Simulation summary

Mg₂SnNb₂O₈ (space group C2/c) by r²SCAN => cell volume per atom 12.5 Å3/atom
LiYPaS₄ (space group Imma) by r2SCAN+rVV10 => size of the spin moment per protactinium atom with spin-orbit interaction included 0.82 μB, net spin magnetisation including spin-orbit coupling 0.93 μB per formula unit
Ca₂PdGa₆ (space group P-3m1) by r²SCAN => absorptive part of the interband relative permittivity at 0.5 eV 77, absorptive part of the interband relative permittivity at 0.75 eV 66, absorptive part of the interband relative permittivity at 1 eV 58, absorptive part of the interband relative permittivity at 1.25 eV 47, absorptive part of the interband relative permittivity at 1.5 eV 31, absorptive part of the interband relative permittivity at 2 eV 19
Ni₂PdTe₄ (space group Fd-3m) by r²SCAN => volume scaling exponent of the magnetic moment 4.19, bulk modulus (K) 82.0 GPa
TeSeO (space group P21/m) by r2SCAN+rVV10 => volumetric mass density 5.98 g/cm3
LaPd₅P₂ (space group Immm) by r²SCAN => resistivity–mean free path product along the worst axis 23.6 ×10⁻¹⁶ Ω m²
CaLa₂Cu₂O₆ (space group I4/mmm) by r²SCAN => average Bader volume per Ca atom 11.0 Å3, average Bader volume per La atom 18.0 Å3, average Bader volume per Cu atom 9.6 Å3, average Bader volume per O atom 12.4 Å3
Sr₅Pb₃F (space group I4/mcm) by r²SCAN => Sr 4d partial density of states at the Fermi level per eV per Sr atom 0.31, Pb 6s partial density of states at the Fermi level per eV per Pb atom 0.003, Pb 6p partial density of states at the Fermi level per eV per Pb atom 0.79, F 2p partial density of states at the Fermi level per eV per F atom 0.007
CrCoP₂ (space group P2₁/m) by r²SCAN => elastic constant C44 64.8 GPa, elastic constant C55 116 GPa, elastic constant C66 119 GPa, elastic constant C15 -4.3 GPa, elastic constant C25 -2.1 GPa, elastic constant C35 -14.7 GPa
InGaSn₃ (space group P2₁/m) by r²SCAN => modulus of rigidity 7.4 GPa, Young's modulus E 21.0 GPa, Poisson ratio (ν) 0.41, volumetric mass density 6.69 g/cm3, bulk modulus (K) 39.3 GPa, AU 2.1
MnFeAl₂ (space group I4/mmm) by r²SCAN => DOS at the Fermi level 0.47 per eV per atom
Ti₄ZnGa₅ (space group P4/m) by r²SCAN => incompressibility 119 GPa
YScZn₂Sn₂ (space group P6₃/mmc) by r²SCAN => formation energy -0.58 eV atom⁻¹
Ag₆AuSn (space group Pmm2) by r²SCAN (remark: metallic, and in good metals electrons carry most of the heat) => ratio of bulk modulus to shear modulus 3.90, speed of longitudinal sound waves 3.50 km/s, transverse acoustic velocity 1.53 km/s, Debye velocity 1.73 km/s, Debye temperature 196 K, amorphous limit of the lattice thermal conductivity 0.53 W/m·K
Gd₄Po₃S₄ (space group C2/m) by r2SCAN+rVV10 => cell volume per atom 29.0 Å3/atom
NiPO₄ (space group P2₁/c) by r2SCAN+U => E above hull 207 meV atom⁻¹, volumetric mass density 2.79 g/cm3